DFT results

Task: estimate the DFT (PBEsol) result for hcp Pd (P63/mmc).
Answer: density of states N(E) averaged over approximately EF ± 0.2 eV 2.308 states/eV per atom and ⟨vF⟩ 2.536 10⁵ m/s

Q: What does DFT (PBE) give for Nb3Mo3AgAl (Pmm2, no. 25) (under uniaxial strain of +2.4% in the [010] direction)?
A: The density of states N(E) averaged over approximately EF ± 0.2 eV is 1.081 states/eV per atom.

Q: What does vdW-DF-cx give for MnAl (Pm-3m)?
A: The density of states N(E) averaged over approximately EF ± 0.2 eV is 1.034 states/eV per atom, the ⟨vF⟩ is 2.637 10⁵ m/s, the spin polarization near the Fermi level is -82.68 % and the maximum site-projected spin moment is 1.805 μ_B.
In experiments on MnAl (τ, P4/mmm), the ordered moment is 1.94 μB (for Mn).

Q: What does r2SCAN meta-GGA give for TaVMoC2 (R3m, no. 160)?
A: The density of states N(E) averaged over approximately EF ± 0.2 eV is 0.617 states/eV per atom.

Q: What does DFT (PBE) give for IrCoGeSi (P21) (+1.5% uniaxial strain along [100], other dimensions held) (remark: doubtful)?
A: The density of states N(E) averaged over approximately EF ± 0.2 eV is 0.274 states/eV per atom.

Task: estimate the DFT-LDA result for Nb3V3As2 (R32, no. 155) (remark: doubtful).
Answer: density of states N(E) averaged over approximately EF ± 0.2 eV 0.533 states/eV per atom

Q: What does DFT (PBEsol) give for CeFeSi (P4/nmm, no. 129) (remark: doubtful)?
A: The density of states N(E) averaged over approximately EF ± 0.2 eV is 1.278 states/eV per atom and the spin polarization near the Fermi level is 31.97 %.

Task: estimate the AM05 result for Ta2Mo2TiC5 (I4/mmm, no. 139).
Answer: density of states N(E) averaged over approximately EF ± 0.2 eV 0.408 states/eV per atom

Q: What does r2SCAN meta-GGA give for ZrMoP2 (Imm2, no. 44) (uniaxially strained by +1.5% along [001], zero transverse strain)?
A: The density of states N(E) averaged over approximately EF ± 0.2 eV is 0.242 states/eV per atom.

Q: What does DFT-LDA give for Hg2AsCl (R3m)?
A: The density of states N(E) averaged over approximately EF ± 0.2 eV is 0.149 states/eV per atom.

Task: estimate the r2SCAN meta-GGA result for IrRh (P4/mmm, no. 123) ((001) biaxial strain, ε = -2.25%).
Answer: density of states N(E) averaged over approximately EF ± 0.2 eV 1.044 states/eV per atom, ⟨vF⟩ 6.429 10⁵ m/s, total energy per atom referenced to zero strain 28.40 meV atom⁻¹ and mean in-plane stress (negative in compression) -14.75 GPa

Task: estimate the DFT-LDA result for NbMoS2Se2 (P-6m2, no. 187) ((0001) biaxial strain, ε = -1.5%).
Answer: density of states N(E) averaged over approximately EF ± 0.2 eV 0.476 states/eV per atom

Task: estimate the r²SCAN+rVV10 result for GaB3N2Sb2 (P3m1, no. 156).
Answer: density of states N(E) averaged over approximately EF ± 0.2 eV 0.155 states/eV per atom

Task: estimate the revPBE result for NbWAsP3 (Cm, no. 8) (under 16 GPa).
Answer: density of states N(E) averaged over approximately EF ± 0.2 eV 0.351 states/eV per atom

Q: What does r²SCAN+rVV10 give for InGaNAs (R3m, no. 160) (+1.12% shear, axes [0001] and [1-100])?
A: The density of states N(E) averaged over approximately EF ± 0.2 eV is 0.308 states/eV per atom.

Task: estimate the DFT (PBE) result for AlB2-type TiB2.
Answer: density of states N(E) averaged over approximately EF ± 0.2 eV 0.132 states/eV per atom

Task: estimate the DFT-LDA result for a sheet of SnMoSe4 (+2.4% in-plane uniaxial strain perpendicular to the shortest lattice vector).
Answer: density of states N(E) averaged over approximately EF ± 0.2 eV 0.326 states/eV per atom and uniaxial stress (tension positive) 1.488 N/m

Q: What does DFT (PBEsol) give for SnGeSi (P-3m1, no. 164) (under uniaxial strain of -0.75% in the [11-20] direction)?
A: The density of states N(E) averaged over approximately EF ± 0.2 eV is 0.056 states/eV per atom.

Task: estimate the DFT (PBEsol) result for GdLaRu4Si4 (Cmmm, no. 65) ((010) biaxial strain, ε = +1%).
Answer: density of states N(E) averaged over approximately EF ± 0.2 eV 0.519 states/eV per atom, spin polarization near the Fermi level -4.38 %, maximum site-projected spin moment 6.807 μ_B, total energy per atom referenced to zero strain 3.153 meV atom⁻¹ and mean in-plane stress (negative in compression) 3.110 GPa

Q: What does r2SCAN meta-GGA give for CrMoB8 (C2/m, no. 12)?
A: The density of states N(E) averaged over approximately EF ± 0.2 eV is 0.095 states/eV per atom.

Q: What does LDA+SOC give for YI (P-3m1)?
A: The density of states N(E) averaged over approximately EF ± 0.2 eV is 1.449 states/eV per atom and the ⟨vF⟩ is 2.013 10⁵ m/s.

Task: estimate the PBE+SOC result for BaLu2Zr (P-6m2, no. 187).
Answer: density of states N(E) averaged over approximately EF ± 0.2 eV 1.176 states/eV per atom and ⟨vF⟩ 2.574 10⁵ m/s

Q: What does revPBE give for a sheet of LiTa2S4?
A: The density of states N(E) averaged over approximately EF ± 0.2 eV is 0.349 states/eV per atom.

Q: What does DFT-LDA give for Ag2ZnSnO4 (P-3m1, no. 164)?
A: The density of states N(E) averaged over approximately EF ± 0.2 eV is 0.543 states/eV per atom.